Stillinger-Weber (force field) gives Cd<sub>6</sub>S<sub>5</sub>Se (No. 160) an atomic volume of 25 Å³ per atom.
PBEsol gives the lead zinc telluride Pb<sub>3</sub>Zn<sub>2</sub>Te<sub>5</sub> (No. 166) an average DOS within approximately ±0.2 eV of the Fermi level of 0.106 states/eV per atom.
PBEsol predicts that the Eu-Ni-Sn compound EuNiSn<sub>3</sub> (No. 107) ((001) plane strained biaxially by +0.8%) has a unit cell dimension a of 4.707 Å, a cell length c of 10.54 Å, a density ρ of 8.057 g/cm^3, an average nearest-neighbor distance of 2.659 Å, a minimum first-shell distance around Sn of 2.435 Å and a largest Sn–ligand distance in the first coordination shell of 2.517 Å.
BEEF-vdW predicts that CdCo3V4O12 (Im-3) (remark: doubtful) has an average DOS within approximately ±0.4 eV of the Fermi level of 0.817 states/eV per atom and a spin polarisation near the Fermi level of -21.06 %.
HSE06 predicts that the Ag-Co compound Ag<sub>4</sub>Co (No. 72) (+1.5% strain applied along the [100] axis) has an average DOS within approximately ±0.2 eV of the Fermi level of 0.263 states/eV per atom, a spin polarisation near the Fermi level of -7.03 % and a highest spin moment of any atom of 2.172 μ_B.
MACE-MPA-0 (machine-learned potential) predicts that the magnesium zinc molybdenum arsenide MgZnMo<sub>2</sub>As<sub>4</sub> (No. 164) (remark: doubtful: it relaxed to a cell whose proportions differ from the given one's by over 8%) has a bulk modulus B of 88 GPa.
r2SCAN gives the zirconium tungsten chromium nitride ZrW<sub>2</sub>CrN<sub>2</sub> (No. 99) a heat of formation of -0.6 eV atom⁻¹.
PBEsol predicts that BaSr3O3 (Imm2) (-1% biaxial strain in the (001) plane) has an atomic volume of 27 Å³ per atom.
GFN1-xTB (tight binding) predicts that ordered AlP<sub>0.5</sub>As<sub>0.5</sub> (No. 31) (+1.2% strain applied along the [010] axis) has a total energy per atom referenced to zero strain of 0.874 meV per atom and a uniaxial stress (tension positive) of 1.095 GPa.
HSE06 gives MnBaNa<sub>2</sub>P<sub>2</sub>O<sub>8</sub> (No. 164) an atomic volume of 13 Å³ per atom.
PBEsol predicts that the In-Ag-Sn compound InAg<sub>2</sub>Sn<sub>4</sub> (No. 12) has a bulk modulus B of 60 GPa.
HSE06 gives the Ta-Ru-Co-Ni compound TaRuCoNi (No. 47) a magnetization M of 0.4 Bohr magnetons per atom.